TiBr4 adsorbed on Ir(111), with a quarter layer of O in fcc hollows (2×2), coverage 0.98 per nm², intact by rev-vdW-DF2 (remark: at best metastable, as a reacted form is lower in r2SCAN+rVV10; a bond of the surface opens) => length of the shortest adsorbate-to-surface Ti-O bond 1.72 Å
TiF4 adsorbed on the clean anatase TiO2(101) surface, coverage 0.86 per nm², intact by r2SCAN+rVV10 => length of the shortest adsorbate-to-surface Ti-O bond 2.18 Å, length of the shortest adsorbate-to-surface F-Ti bond 2.13 Å, largest Ti-F bond length change upon adsorption 0.141 Å